First-principles data

1. dimerized Si(100)-(2×1) with one terminal Si-Cl bond per dimer atom, etch step (*O)(*Si)(*SiCl)SiCl + HCl(g) → (*O)(*SiCl)SiCl2 + *SiH (HCl breaking the Si-Si back bond; O inserted in one of its back bonds), computational cell spanning 1.18 nm² in the surface plane: r2SCAN+rVV10 (remark: its k-points omit Γ, so the gap may be too wide) highest occupied level of the slab (before the step, relative to vacuum) -6.27 eV, lowest unoccupied level of the slab (before the step, relative to vacuum) -4.56 eV